DFT results

formula; symmetry; case; method; result; experiment
silicon-III; -; -1% biaxial strain in the (001) plane; r²SCAN; "crystallographic density D_x 2.585 g/cm3; nearest-neighbor distance averaged over all atoms 2.310 Å; minimum first-shell coordination distance d_min of Si 2.310 Å; maximum distance from Si to its first-shell neighbors 2.386 Å; ε_⊥ (normal to the (001) plane) 0.397 %"; Si (Si-III (gamma), cubic, Ia-3): density = 2.559 g/cm³ (metastable, after pressure release)
Sn3Pb5Se8; R-3m, No. 166; -; r²SCAN; "crystallographic density D_x 7.326 g/cm3; nearest-neighbor distance averaged over all atoms 3.044 Å; lattice constant a 8.656 Å; cell parameter along the c axis 21.21 Å; avg. NN distance at the Pb site (6 neighbors) 3.080 Å"; -